{"formula": "CsRbLa2O4", "sg": "P-6m2", "xc": "PBEsol", "bulk modulus [GPa]": 71}
{"formula": "La₂Pd₂Zn", "sg": "C2/m", "xc": "r2SCAN", "bulk modulus [GPa]": 79}
{"formula": "VTaO₄", "sg": "P2₁/c", "xc": "PBEsol", "bulk modulus [GPa]": 233}
{"formula": "Mo₁₂Sn₃Pb", "sg": "Fm-3", "xc": "PET-OMat-S (machine-learned potential)", "bulk modulus [GPa]": 203}